The (101̄0) surface plane of Mn1 Nb1 Si1 (space group P6̄2m, no. 189) (outermost layer Nb, subsurface Si) was studied in r2SCAN meta-GGA, where its surface formation energy equals 2.75 J m⁻².
The (100) surface plane of Ba2 Ni1 O6 Re1 (space group Fm3̄m, no. 225) (outermost layer half a plane of Ba, subsurface O) was studied in r2SCAN meta-GGA, where its surface formation energy equals 1.09 J m⁻².
The (001) surface plane of Ru1 Y3 (space group Pnma, no. 62) (outermost layer 2 Y, subsurface Y) was studied in r2SCAN meta-GGA, where its surface formation energy equals 1.30 J m⁻².
The (001) surface plane of Ba1 Mg1 Si1 (space group Pnma, no. 62) (outermost layer Ba, subsurface Si) was studied in r2SCAN meta-GGA, where its surface formation energy equals 0.65 J m⁻².
Within r2SCAN meta-GGA, the (011) surface plane of B2 Ni1 W2 (space group Immm, no. 71) (outermost layer half a plane of Ni, subsurface WB) is found to have a surface formation energy of 3.64 J m⁻².
The (101̄) surface plane of B2 Fe2 O5 (space group P1̄, no. 2) (outermost layer O, subsurface Fe, B and O) was studied in r2SCAN+U, where its surface formation energy equals 0.58 J m⁻².
The (001) surface plane of As1 Ca2 (space group I4/mmm, no. 139) (outermost layer Ca, subsurface As) was studied in r2SCAN+rVV10, where its surface formation energy equals 0.76 J m⁻².
The (100) surface plane of Cs5 Fe1 O4 (space group P2₁/c, no. 14) (outermost layer Cs, subsurface O and Cs) was studied in r2SCAN+U+rVV10 (remark: The ionisation energy lies outside the usual range, so it may be wrong), where its surface formation energy equals 0.30 J m⁻².
Within r2SCAN meta-GGA, the (101) surface plane of Pb1 U1 (space group I4₁/amd, no. 141) (outermost layer Pb, subsurface U) is found to have a surface formation energy of 0.92 J m⁻².
The (011̄2) surface plane of F6 Ni1 Pd1 (space group R3̄, no. 148) (outermost layer half a plane of F, subsurface 2 F and NiPd) was studied in r2SCAN+U, where its surface formation energy equals 0.50 J m⁻².
Within r2SCAN+rVV10, the (101̄) surface plane of NaH₂AsO₄·H₂O (space group P2₁/m, no. 11) (outermost layer O, subsurface H and H) is found to have a surface formation energy of 0.35 J m⁻².
The (011) surface plane of Cr2 Ga6 Zr3 (space group Pmmn, no. 59) (outermost layer half a plane of Cr, subsurface Ga) was studied in r2SCAN meta-GGA, where its surface formation energy equals 1.57 J m⁻².
Within r2SCAN+U, the (100) surface plane of La1 Mo1 O4 (space group Cmcm, no. 63) (outermost layer La1 Mo1 O4, subsurface La1 Mo1 O4) is found to have a surface formation energy of 0.74 J m⁻².
The (0001) surface plane of Ba4 Mn3 O12 Sc1 (space group R3̄m, no. 166) (outermost layer half a plane of Sc, subsurface 3 O) was studied in r2SCAN meta-GGA, where its surface formation energy equals 1.33 J m⁻².
Within r2SCAN meta-GGA, the (01-12) surface of LuBiO2 (space group R-3m) (ending in O over LuBi) is found to have a surface formation energy of 0.78 J m⁻².
Within r2SCAN meta-GGA, the (211) surface plane of Ge7 Ir3 (space group Im3̄m, no. 229) (outermost layer half a plane of Ge, subsurface 2 Ge) is found to have a surface formation energy of 0.94 J m⁻².